Computed values

r²SCAN+rVV10 run on a free-standing (001) film of 6 cation layers cut from monoclinic (P21/c) HfO2, with 3 H2O taken up on each face per 26 Å² cell (remark: not checked against measurements) finished: mean cation–anion bond length in cation layer 1 (numbered from the surface, average of the two faces) = 2.125 Å, mean cation–anion bond length in cation layer 2 (numbered from the surface, average of the two faces) = 2.124 Å, mean cation–anion bond length in cation layer 3 (numbered from the surface, average of the two faces) = 2.125 Å
r²SCAN+rVV10 run on free-standing slab model of the anatase (I41/amd) TiO₂ (100) surface containing 8 cation layers, 2×1 slab model with a 72 Å² cross section, 4 HCl added to each of its two faces (remark: not checked against measurements) finished: mean cation–anion bond length in cation layer 1 (numbered from the surface, average of the two faces) = 2.013 Å, mean cation–anion bond length in cation layer 2 (numbered from the surface, average of the two faces) = 1.947 Å, mean cation–anion bond length in cation layer 3 (numbered from the surface, average of the two faces) = 1.947 Å, mean cation–anion bond length in cation layer 4 (numbered from the surface, average of the two faces) = 1.944 Å
r²SCAN+rVV10 run on freestanding (001)-oriented antipolar Pbca Hf₀.₅Zr₀.₅O₂ thin film with a thickness of 6 cation layers, indexing basis (a, b, c) = (10.0, 5.2, 5.1) Å, interleaved Hf and Zr planes, ε_∥ = -1.5% (biaxial), both faces bare (remark: not checked against measurements) finished: mean cation–anion bond length in cation layer 1 (numbered from the surface, average of the two faces) = 2.077 Å, mean cation–anion bond length in cation layer 2 (numbered from the surface, average of the two faces) = 2.125 Å, mean cation–anion bond length in cation layer 3 (numbered from the surface, average of the two faces) = 2.128 Å
r²SCAN+rVV10 run on a free-standing (011) film of 5 cation layers cut from monoclinic (P21/c) ZrO2, bare (remark: not checked against measurements) finished: bond length averaged over cation layer 1 counting inward from the surface with the higher vacuum level E_vac = 2.063 Å, bond length averaged over cation layer 2 counting inward from the surface with the higher vacuum level E_vac = 2.124 Å, bond length averaged over cation layer 3 counting inward from the surface with the higher vacuum level E_vac = 2.142 Å, bond length averaged over cation layer 4 counting inward from the surface with the higher vacuum level E_vac = 2.138 Å, bond length averaged over cation layer 5 counting inward from the surface with the higher vacuum level E_vac = 2.079 Å